Computed values

Q: What does r²SCAN with HSE06 band edges give for Er_Zr in MgZrN2 [R-3m] (growth conditions giving the lowest defect formation energy)?
A: The formation energy E_f of the defect with charge 0 for a Fermi level at the top of the valence band is 2.06 eV and the formation energy E_f of the defect with charge -1 for a Fermi level at the top of the valence band is 2.07 eV.